Computed values

Rb₂Sb₂STe₂Se (P1, #1) by DD-RSH-CAM → computed smallest direct gap 2.234 eV
CsHO (Cmc2₁, #36) by HSE06 hybrid DFT → computed smallest direct gap 5.429 eV
Sc₂InAlN₄ (Cmmm, #65) by HSE06 hybrid DFT → computed smallest direct gap 2.075 eV
NaZnCl₃ (Cmc2₁, #36) by RS-DDH → computed smallest direct gap 7.196 eV
Sn₃GeSi (R3m, #160), +1.8% shear deformation between [11̄00] and [0001] by HISS → computed smallest direct gap 0.279 eV, energy relative to the unstrained cell 1.099 meV/atom, shear stress 0.666 GPa
cubic diamond (C) by mBJ → computed smallest direct gap 6.630 eV [expt.: smallest direct gap 7.5 eV (diamond, approximate)]
W3MoSe8 (P-6m2) by HSE06 hybrid DFT → computed smallest direct gap 1.629 eV
Y₃Sc₂InN₆ (C2/m, #12) by DD-PBE0 → computed smallest direct gap 1.442 eV